First-principles data

[DFT (PBEsol)] Ge7Si6C3 [R3m]: unit cell dimension a = 3.622 Å, c = 73.00 Å
[DFT (r2SCAN)] Ga6Pd4Ca [P-6m2]: unit cell dimension a = 7.392 Å, c = 3.952 Å, crystal density = 7.851 g/cm3, mean NN distance = 2.616 Å, average distance between Pd and its 8 nearest neighbours = 2.648 Å
[DFT (r2SCAN)] Y8GeAs4S3 [R-3m], antimony substituting for arsenic (site 2 of 2), 1 out of 8: unit cell dimension a = 8.147 Å, c = 19.91 Å, average bond length at the dopant site (6 nearest neighbors) = 2.965 Å, volume change per atom = 1.309 %
[DFT (r2SCAN)] SnGa3Pt2Ba2 [P1]: unit cell dimension a = 4.286 Å, cell parameter along the b axis = 6.567 Å, c = 7.431 Å, crystal density = 8.339 g/cm3, mean NN distance = 2.804 Å, average distance between Sn and its 6 nearest neighbours = 2.862 Å
[DFT (r2SCAN)] Ti2ScLiO6 [Pmc21], magnesium substituting for lithium, 1 out of 4: unit cell dimension a = 7.487 Å, cell parameter along the b axis = 5.105 Å, c = 5.361 Å, average bond length at the dopant site (4 nearest neighbors) = 1.980 Å, volume change per atom = 0.942 %
[hybrid DFT (HSE06)] CdTlN3O6 [R3], Se substituting for O (site 1 of 2), 4.17% Se: unit cell dimension a = 7.855 Å, c = 9.402 Å, mean dopant–nearest-neighbour distance = 1.840 Å, volume change per atom = 4.337 %
[DFT (r2SCAN)] AgAlTe2 [I-42d]: unit cell dimension a = 6.403 Å, c = 12.01 Å; vs experimental value: a = 6.296, c = 11.83 Å (chalcopyrite)
[DFT (r2SCAN)] ZnAg2GeTe4 [I-42m]: unit cell dimension a = 6.151 Å, c = 12.95 Å
[DFT (PBEsol)] Ta2Zr3C5, (100)-oriented slab, thickness ≈ 14 Å, indexed as {211} in the underlying cubic cell: unit cell dimension a = 3.225 Å, cell parameter along the b axis = 7.915 Å, mean NN distance = 2.179 Å, vertical distance between the top and bottom atoms = 12.80 Å
[DFT (r2SCAN)] Fe4MoMg [F-43m] (remark: doubtful): unit cell dimension a = 6.823 Å
[DFT (r2SCAN)] MgCd3Se4 [P-43m], P substituting for Se, 1 in 16: unit cell dimension a = 6.073 Å, average bond length at the dopant site (4 nearest neighbors) = 2.504 Å, volume change per atom = -0.639 %
[DFT (r2SCAN)] Sn3Pb3S2Se4 [P-3m1], bismuth substituting for tin (site 1 of 2), 1 out of 12: unit cell dimension a = 4.266 Å, c = 21.00 Å, average bond length at the dopant site (6 nearest neighbors) = 2.983 Å, volume change per atom = 0.434 %